{"formula": "simple cubic Sn", "xc": "PBE+D3", "remark": "doubtful", "average DOS within approximately ±0.4 eV of the Fermi level [states/eV per atom]": 0.585}
{"formula": "PbTi2VO7", "sg": "P2_1/m", "xc": "PBE+U", "net magnetic moment μ [μ_B/atom]": 0.09}
{"formula": "ordered In0.75Al0.25P0.75As0.25", "sg": "P3m1", "case": "+0.75% [0001] uniaxial strain", "xc": "GFN1-xTB (tight binding)", "ΔE vs. the undeformed cell [meV/atom]": 0.450, "uniaxial tensile stress (negative in compression) [GPa]": 0.760}
{"formula": "RbCuMnS2", "sg": "I-4m2", "case": "(100) biaxial strain, ε = +0.5%", "xc": "SevenNet-l3i5 (machine-learned potential)", "ΔE vs. the undeformed cell [meV/atom]": 0.198, "average of the two in-plane principal stresses (tension taken as positive) [GPa]": 0.287}
{"formula": "ordered Ge0.75Si1.25C", "sg": "P3m1", "case": "at 4.5 GPa", "xc": "DFT-LDA", "remark": "doubtful: the k-mesh, or the interpolation on it, may be too coarse", "average DOS within approximately ±0.4 eV of the Fermi level [states/eV per atom]": 0.295}
{"formula": "perovskite BaZrS3", "sg": "Pnma", "case": "+3% (100) biaxial strain, out-of-plane dimension fixed", "xc": "r2SCAN meta-GGA", "average nearest-neighbor distance [Å]": 2.690, "shortest Ba nearest-neighbour distance [Å]": 3.240, "longest Ba bond length in the first coordination shell [Å]": 3.417}
{"formula": "Y2GeSiO7", "sg": "Cm", "case": "-1% uniaxial strain along [001]", "xc": "MACE-MPA-0+D3(BJ) (machine-learned potential)", "mean atomic volume [Å^3/atom]": 13.7}
{"formula": "Zr3TiN2", "sg": "Amm2", "xc": "DFT-LDA", "mean atomic volume [Å^3/atom]": 14.6}
{"formula": "In2S2Te", "sg": "I4_1md", "xc": "DFT (PBEsol)", "remark": "doubtful", "hole effective mass mh* harmonically averaged over directions [m₀]": 2.163}
{"formula": "MnCoN", "sg": "Pnma", "xc": "DFT (PBEsol)", "D_calc [g cm⁻³]": 8.097, "average nearest-neighbor distance [Å]": 1.971, "length of lattice vector a [Å]": 5.864, "b-axis length [Å]": 2.615, "c-axis length [Å]": 6.840, "avg. NN distance at the N site (9 neighbors) [Å]": 2.143}
{"formula": "ScSb", "sg": "Fm-3m", "case": "at 16 GPa", "xc": "DFT (PBE)", "average DOS within approximately ±0.2 eV of the Fermi level [states/eV per atom]": 0.177, "mean Fermi speed [10⁵ m/s]": 7.822}
{"formula": "TiVO4", "sg": "Imm2", "xc": "r2SCAN meta-GGA", "net magnetic moment μ [μ_B/atom]": 0.17}